Simulation summary

compound  space group  method  volume [Å³ per atom]
Ta₇ThN₂  P4/mmm, tetragonal  r2SCAN  17.5
Sc₂LiBCl₂  P-3m1, trigonal  r2SCAN  17.3
Fe₄MnLiO₈  C2/m, monoclinic  PBE+U  10.7
LiPd2GaO6  C2/c  r2SCAN  11.4